Simulation summary

Rb2ZrTe3 (C2/c)
functional: r²SCAN+rVV10
field gradient Vzz (Rb): 3.52 ×10²¹ V/m²
field gradient's asymmetry (Rb): 0.24
quadrupole coupling size (Rb): 11.4 MHz
highest NQR line (Rb): 5.73 MHz
field gradient Vzz (Zr): -2.52 ×10²¹ V/m²
field gradient's asymmetry (Zr): 0.32

K3Pu2ZrS6 (C2/m)
functional: r²SCAN+rVV10
field gradient Vzz (Zr): 0.97 ×10²¹ V/m²
field gradient's asymmetry (Zr): 0.27
quadrupole coupling size (Zr): 4.14 MHz
highest NQR line (Zr): 1.23 MHz